{"formula": "Ba3PtAs4", "sg": "C2/m, monoclinic", "xc": "vdW-DF3-opt2", "calculated occupied-unoccupied gap [eV]": 0.000}
{"formula": "ZnAl2SeTe3", "sg": "P1, triclinic", "case": "neutral antisite Se on the Al sublattice (site 1 of 2), 35-atom supercell", "xc": "DFT-HSE06", "calculated occupied-unoccupied gap [eV]": 0.833, "total spin magnetic moment of the cell [Bohr magnetons]": 1, "maximum spin magnetic moment on a single atom [Bohr magnetons]": 0.204}
{"formula": "Cu2SnS3", "sg": "Cc, monoclinic", "case": "Bi substitutional on S (site 3 of 3), substituted fraction x = 1/18", "xc": "DFT-HSE06", "calculated occupied-unoccupied gap [eV]": 0.000}
{"formula": "VGeO4", "sg": "I-4, tetragonal", "case": "neutral Ge interstitial, 30-atom supercell", "xc": "B1WC", "calculated occupied-unoccupied gap [eV]": 1.886, "total spin magnetic moment of the cell [Bohr magnetons]": 7, "maximum spin magnetic moment on a single atom [Bohr magnetons]": 1.812}
{"formula": "In5AlAs3Sb3", "sg": "Pm, monoclinic", "case": "neutral As vacancy (site 1 of 3), 24-atom supercell", "xc": "rMS-RPBEl", "calculated occupied-unoccupied gap [eV]": 0.000}
{"formula": "Ga6P3AsSb2", "sg": "P3m1, trigonal", "case": "Sn substitutional on Sb (site 2 of 2), substituted fraction x = 1/6", "xc": "SG4", "calculated occupied-unoccupied gap [eV]": 0.000}
{"formula": "Sr2ScRuO6", "sg": "C2/m", "case": "neutral Sc-on-Sr antisite, 30-atom cell", "xc": "DFT-HSE06", "remark": "not the ground state", "calculated occupied-unoccupied gap [eV]": 0.000, "total spin magnetic moment of the cell [Bohr magnetons]": 8, "maximum spin magnetic moment on a single atom [Bohr magnetons]": 1.775}
{"formula": "Ga7P3As3Sb", "sg": "Imm2, orthorhombic", "case": "Si substitutional on Ga (site 7 of 7), substituted fraction x = 1/14", "xc": "DFT-r2SCAN", "calculated occupied-unoccupied gap [eV]": 0.000}
{"formula": "Ba2CuSi2O7", "sg": "P-421m, tetragonal", "case": "Sb substitutional on Si, substituted fraction x = 1/8", "xc": "DFT-HSE06", "calculated occupied-unoccupied gap [eV]": 0.147, "total spin magnetic moment of the cell [Bohr magnetons]": 3, "maximum spin magnetic moment on a single atom [Bohr magnetons]": 0.779}
{"formula": "In8P5Sb3", "sg": "Pm, monoclinic", "xc": "DFT (LDA)", "calculated occupied-unoccupied gap [eV]": 0.000}
{"formula": "Cs2InF5", "sg": "P4/mmm, tetragonal", "case": "neutral In vacancy, 32-atom supercell", "xc": "DD-r2SCANH", "calculated occupied-unoccupied gap [eV]": 3.415, "total spin magnetic moment of the cell [Bohr magnetons]": 3, "maximum spin magnetic moment on a single atom [Bohr magnetons]": 0.762}
{"formula": "In6P2As3Sb", "sg": "C2", "case": "neutral In-on-As antisite (site 3 of 3), 36-atom cell", "xc": "DFT-HSE06", "remark": "doubtful: the run may have ended in a false, metastable or unconverged electronic or spin state", "calculated occupied-unoccupied gap [eV]": 0.000}